Compound; Case; Functional; Remark; d(C–H) [Å]; Height along the surface normal, measured from the adsorbate-free slab's topmost heavy atom [Å]
low-cristobalite SiO₂ (101) facet terminated by single silanols at 4.9/nm²; "C atom (in C10H10O3Y; bonded to H, 2 C and Y; C-C 1.41 to 1.42 Å, C-Y 2.61 Å; one of 7 alike) of the adsorbed product of the step O-Y(C5H5)2* + O3 → O-Y(C5H5)(C5H5O3)* (earlier: YCp3 binds at O-H and loses Cp as CpH), adsorbed at an areal density of 0.61/nm²"; r²SCAN+rVV10; the product may have lower forms; 1.08; 1.8